DFT results

FeCaBaN2 in C2/m, (001) surface by r²SCAN => surface energy 0.45 J m-2
ZnCuAgGeTe4 in I-4, (112) surface by r²SCAN => surface energy 0.36 J m-2
Nb7Ru6B8 in P6/m, (10-10) surface by r²SCAN => surface energy 3.15 J m-2
Bi5In4Ba5 in P4nc, (101) surface by r2SCAN+rVV10 => surface energy 0.59 J m-2
MnSi15N32 in R-3, (13-41) surface by r²SCAN (remark: may be polar) => surface energy 3.27 J m-2
silver ditungstate (Ag2W2O7) in P-1, (011) surface by r²SCAN => surface energy 0.45 J m-2
Rh5Al2As in Pbam, (001) surface by r²SCAN => surface energy 2.00 J m-2
SnPtCa in Pnma, (210) surface by r²SCAN => surface energy 0.90 J m-2